{"compound": "ScInSe2Te", "system": "2D sheet", "method": "AM05", "remark": "doubtful", "ionisation energy [eV]": 4.97}
{"compound": "W2MoSi4Ge2", "space_group": "C2", "system": "-2.4% biaxial strain in the (001) plane", "method": "PET-OMAD-S (machine-learned potential)", "volume per atom [Å3/atom]": 13.4}
{"compound": "hexagonal close-packed palladium", "method": "rev-vdW-DF2", "DOS near E_F (about ±0.2 eV) [states/eV per atom]": 2.438}
{"compound": "In2GaAlSb4", "space_group": "R3m", "method": "DFT (LDA)", "formation energy [eV per atom]": -0.12}
{"compound": "PbZrBr6", "system": "2D sheet", "method": "DFT (r2SCAN)", "ionisation energy [eV]": 7.32}
{"compound": "ZrWC", "space_group": "Pm", "method": "r2SCAN+rVV10", "remark": "doubtful: it includes the strain energy of another functional's geometry", "formation energy [eV per atom]": 0.03}
{"compound": "orthorhombic InS", "space_group": "Pnnm", "method": "DFT-PBEsol", "frequency of the lowest Γ-point optical mode (negative values denote imaginary frequencies) [cm^-1]": 39.18}
{"compound": "PbSnI4", "space_group": "R-3m", "method": "rev-vdW-DF2", "cell parameter a [Å]": 4.526, "c-axis length [Å]": 42.25, "volumetric mass density [g cm⁻³]": 5.539, "mean nearest-neighbor separation [Å]": 3.226, "d_min(Sn–first shell) [Å]": 3.208, "longest Sn bond length in the first coordination shell [Å]": 3.208}
{"compound": "AgCuRu", "space_group": "P3m1", "system": "on the lattice of AgCuAl", "method": "DFT-PBEsol", "resistivity–mean free path product in the basal plane [10⁻¹⁶ Ω m²]": 6.151, "ρ_0 × λ (∥ c) [10⁻¹⁶ Ω m²]": 9.269}
{"compound": "tetragonal SrTiO3", "space_group": "I4/mcm", "system": "+4.5% shear strain between [110] and [001]", "method": "DFT-PBEsol", "strain energy per atom [meV per atom]": 7.652, "tangential stress [GPa]": 4.824}
{"compound": "ordered GaP0.5As0.5", "space_group": "P3m1", "method": "r2SCAN+D4", "frequency of the lowest Γ-point optical mode (negative values denote imaginary frequencies) [cm^-1]": 97.01}
{"compound": "Zn3In2", "space_group": "R-3m", "method": "DFT (LDA)", "DOS near E_F (about ±0.2 eV) [states/eV per atom]": 0.316}